{"compound": "TlIn2TaCl8", "space_group": "P-1", "method": "r2SCAN+rVV10", "computed band gap [eV]": 1.11}
{"compound": "HgCdO2", "space_group": "C2/m, monoclinic", "system": "point defect V_O", "method": "r2SCAN with HSE06 band edges", "remark": "further charges may be stable; The perfect crystal gains by a distortion that a defect or a carrier set off in another calculation, so it is probably unstable at 0 K, and these numbers are for the undistorted form", "unpaired electrons (charge +1)": 1, "unpaired electrons (charge 0)": 0.00}